Simulation summary

CdMn2Te3 (space group P-3m1, no. 164) by PBE -> electronic density of states near the Fermi level (within about 0.4 eV) 0.290 states/eV per atom, maximum local spin moment 4.143 μ_B
In5AlP6 (space group P3m1, no. 156) by SCAN (remark: doubtful: it includes the strain energy of another functional's geometry) -> formation energy per atom -0.40 eV/atom
ordered TiS1.5Se0.5, sheet by PBE -> computed band gap 0.38 eV
La2FeAlO6 (space group R-3, no. 148) by PBE -> computed band gap 0.82 eV